the surface reaction AlH3Cl* + NiCl* ⟶ AlH2Cl* + NiHCl* on the Al-terminated NiAl(100) slab was studied in harmonic transition-state theory on RPBE//rev-vdW-DF2, where its lg(k_f/s⁻¹) at 200 °C, site-normalised, unit coverages equals 6.4, its lg(k_f/s⁻¹) at 300 °C, site-normalised, unit coverages equals 7.6, its lg(k_f/s⁻¹) at 400 °C, site-normalised, unit coverages equals 8.5 and its log10 of the reverse rate coefficient in s⁻¹ per surface site at 300 °C, for unit coverages of the reacting species equals 5.9.

Within harmonic transition-state theory on RPBE//rev-vdW-DF2, the reaction Ir(C2H4)2(acac)* → Ir(C2H4)(acac)* + C2H4* on Ir(211) precovered with 7.7 CO per nm² (1.82 nm² cell, acac: acetylacetonate) (remark: DFT didn't follow the whole path; may be too fast, as any rise to the separated fragments isn't counted; the reactant is unbound in this method, so this means little) is found to have a lg(k_fwd/s⁻¹) at 200 °C of -4.2, a lg(k_fwd/s⁻¹) at 300 °C of -1.2 and a lg(k_fwd/s⁻¹) at 400 °C of 1.0.